Na3Ca3AlP4 (space group P63mc), at 300 K by r2SCAN -> cubic forces at classical thermal displacements percent of harmonic 20, four phonon percent of heat carrying phonons scattering 7, tunnelling percent of conductivity 20
FeRh2Se4 (space group C2/m, no. 12), evaluated at temperature T = 600 K by r2SCAN -> cubic forces at classical thermal displacements percent of harmonic 27, four phonon percent of heat carrying phonons scattering 16, tunnelling percent of conductivity 15
ZnGa2S4 (space group P-42m), at 600 K by r2SCAN -> cubic forces at classical thermal displacements percent of harmonic 25, four phonon percent of heat carrying phonons scattering 14, tunnelling percent of conductivity 2
HfZrO4 (space group P21, no. 4), evaluated at temperature T = 600 K by r2SCAN -> cubic forces at classical thermal displacements percent of harmonic 17, four phonon percent of heat carrying phonons scattering 5, tunnelling percent of conductivity 15